{"compound": "COOH adsorbed on Ir(211) with an F precoverage of 12.8 nm⁻²", "system": "slab cell with a surface area of 1.09 nm²", "method": "rev-vdW-DF2", "smallest bond length between O of the adsorbate and Ir of the surface [Å]": 2.10, "smallest bond length between C of the adsorbate and Ir of the surface [Å]": 2.01, "longest O-C bond length in the adsorbate [Å]": 1.29, "O–H bond length in the adsorbate [Å]": 1.01}